Calculated properties

| compound | symmetry | case | method | remark | formation energy [eV per atom] | lab value |
|---|---|---|---|---|---|---|
| Hf4S4SeTe3 | R3m | - | PET-MAD-S 1.6 (machine-learned potential) | - | -1.46 | - |
| In5GaSb3As3 | Cm | - | PBEsol | - | -0.12 | - |
| SrHgBr3 | R3c, no. 161 | - | vdW-DF-C09 | - | -1.65 | - |
| B1 yttrium monoarsenide | - | - | PBEsol | - | -1.59 | formation enthalpy -77.4 kcal/mol (NaCl structure) |
| NiCoSi | Pnma, no. 62 | - | rVV10 | - | -0.42 | - |
| InGaSe2 | R3m, no. 160 | - | LDA | - | -0.51 | - |
| Ga4Al2P5Sb | Pm, no. 6 | - | PET-MAD-S 1.6 (machine-learned potential) | - | -0.47 | - |
| ScTaCl8 | P2, no. 3 | - | r2SCAN+rVV10 | doubtful: it includes the strain energy of another functional's geometry | -1.92 | - |
| NiCo2Se4 | Fd-3m, no. 227 | - | PBEsol | - | -0.40 | - |
| Zr2PbSi | Pmn2_1, no. 31 | - | PBE | - | -0.39 | - |
| Sc2BN3 | P-3m1, no. 164 | - | PBE | doubtful: it includes the strain energy of another functional's geometry | -0.72 | - |
| SiGe15 | P3m1, no. 156 | - | PBE+D3 | doubtful: it includes the strain energy of another functional's geometry | 0.03 | - |
| Nb2RuPt | P4/mmm | - | PBEsol | - | -0.40 | - |
| MgZn3S4 | P3m1, no. 156 | - | PET-OMAD-S (machine-learned potential) | - | -0.96 | - |
| Hf4In2BO | P-3m1, no. 164 | - | AM05 | doubtful: it includes the strain energy of another functional's geometry | -0.87 | - |
| lead zirconate titanate 50/50 | P4mm, no. 99 | - | rSCAN | doubtful: it includes the strain energy of another functional's geometry | -2.70 | - |
| BaSrZr2O6 | P4/mmm | - | PBEsol | - | -3.36 | - |
| titanium orthosilicate | P2, no. 3 | - | MACE-MPA-0 (machine-learned potential) | - | -3.06 | - |
| δ′-NbN | P63/mmc | - | PW91 | - | -1.18 | NbN (phase not stated): formation enthalpy -237.42 kJ/mol (298 K) |
| Ca2Hg2CSe | P-6 | - | PBE | - | -0.09 | - |
| InGa2AlO6 | Cm, no. 8 | - | PBEsol | - | -2.10 | - |
| In2GaAlSe6 | P-6m2, no. 187 | - | PBEsol | - | -0.46 | - |
| TaMoS4 | P-6m2, no. 187 | - | PBE | doubtful: it includes the strain energy of another functional's geometry | -0.94 | - |
| SiGe | P6_3/mmc, no. 194 | - | PBE | - | 0.35 | - |
| Hf2S3Se | Imm2 | - | optB88-vdW | doubtful: it includes the strain energy of another functional's geometry | -1.68 | - |
| Pb2HfSnO6 | Amm2, no. 38 | - | SevenNet-0 (machine-learned potential) | - | -2.02 | - |
| HfZrW2Mo2 | Imm2 | - | SCAN | doubtful: it includes the strain energy of another functional's geometry | -0.16 | - |
| stishovite (SiO2) | P42/mnm | - | LDA | doubtful: it includes the strain energy of another functional's geometry | -3.14 | formation enthalpy -874.4 kJ/mol (stishovite, 298 K) |
| Hg4Zn2Se3Te3 | Pm, no. 6 | - | PBE | - | -0.30 | - |
| W3Mo | Cmmm | - | MACE-MPA-0 (machine-learned potential) | - | 0.00 | - |
| WSeTe | - | 2D slab | PBE | - | -0.32 | - |
| Ba3GeSe4 | P4/mmm | - | PET-OMAD-S (machine-learned potential) | - | -1.47 | - |